Calculations on Ce-doped Zn$_{2}$SnO$_{4}$ (P$_{4122}$), 12.5% Ce_Zn, 3.1×10²¹ cm⁻³ (neutral dopant in a periodic supercell, site coordinated by 4 O, undoped r2SCAN lattice parameters, without SOC) with DFT (r2SCAN) (remark: not checked against measurements) yield a mean energy of the lowest majority-spin Ce f level in the conduction band (above the valence band edge) of 3.47 eV, a bottom of the lowest majority-spin Ce f level in the conduction band (above the valence band edge) of 3.45 eV, a top of the lowest majority-spin Ce f level in the conduction band (above the valence band edge) of 3.49 eV, a filling of the lowest majority-spin Ce f level in the conduction band of 100 % and a share on Ce of the lowest majority-spin Ce f level in the conduction band of 98 %.